Br1 F5 Rb2 Sn2 in Cm
functional: HSE
net spin moment: 0.00 Bohr magnetons per atom

NaNiF4 in P21/c
functional: r²SCAN+U
formation enthalpy: -2.30 eV per atom

Be2 Ca1 P2 in P-3m1
functional: AFQMC on cohesion (against r²SCAN)
change in cohesive energy on going from DFT to auxiliary-field QMC: -0.10 eV per atom

Be3 Ni2 Si1 V1 in P4/nmm
functional: r²SCAN+rVV10
formation enthalpy: -0.35 eV per atom

Gd1 O4 Yb4 in I4/m
functional: r²SCAN
mass density: 10.75 g/cm3
formation energy ΔE<sub>cp</sub> relative to the most competing phases: 89 meV per atom
cohesive energy per atom: 5.34 eV per atom
Fermi-level density of states: 0.39 per eV per atom

TlCuFe2S4 in Cm
functional: r²SCAN
volume per atom: 24.9 Å^3/atom

Ruddlesden–Popper Cs<sub>2</sub>SnI<sub>4</sub>
functional: HSE
calculated electronic band gap: 1.17 eV

SrPb2(PF6)F5 in P1
functional: LDA
mass density: 5.77 g/cm3

Li2B4O7 in C2
functional: r²SCAN
mass density: 2.24 g/cm3
formation energy ΔE<sub>cp</sub> relative to the most competing phases: 62 meV per atom
cohesive energy per atom: 6.17 eV per atom
expt.: Li2B4O7 (I41cd): density = 2.44 g/cm³ (single crystal)

layered LCO in R-3m
functional: GGA-PBE
mass density: 4.95 g/cm3
formation energy ΔE<sub>cp</sub> relative to the most competing phases: -29 meV per atom
cohesive energy per atom: 4.70 eV per atom
expt.: density = 5.1 g/cm³ (α-NaFeO2 type, theoretical (X-ray) density)

Sr2MnMoO5 in Ima2
functional: r²SCAN+U
mass density: 5.21 g/cm3
formation energy ΔE<sub>cp</sub> relative to the most competing phases: 25 meV per atom

B2 AgBr
functional: HSE
formation enthalpy: -0.30 eV per atom
expt.: AgBr (Fm-3m): formation enthalpy = -0.516 eV/atom (298 K)